Computed values

## Na$_{2}$S [Pnma], neutral vacant sodium site (VNa) (4-fold site), 24 atoms per supercell
PBEsol results
total spin moment per cell: 0.931 Bohr magnetons
maximum site-projected spin moment: 0.112 Bohr magnetons

## Ga$_{3}$P$_{2}$As [I$\bar{4}$m2], neutral vacant gallium site (VGa) (next to 4 P), 30 atoms per supercell
LDA results
remark: doubtful: the moment doesn't fit the electron count, so bands are partly filled on this k-mesh
total spin moment per cell: 0.877 Bohr magnetons
maximum site-projected spin moment: 0.052 Bohr magnetons